Computed values

pristine W(110), reaction C5H15N2Si* → CH3* + C4H12N2Si* at a full inhibitor layer of tris(dimethylamino)(methyl)silane (bound by SiMe(NMe2)3 → SiC5H15N2* + C2H6N*; 1.3 per nm²), supercell area of 1.48 nm² by transition-state theory on optB88-vdW//r2SCAN+rVV10 (remark: r2SCAN+rVV10 missed its lab check on layers' densities and losses; a higher saddle may lie on the way; with estimated vibrations) => Arrhenius activation energy of the forward reaction (250 °C) 1.13 eV, log10 of the rate constant of the forward reaction in s⁻¹ (250 °C) 2.0, log10 of the forward rate per site in s⁻¹, ignoring the reverse reaction (250 °C) 2.0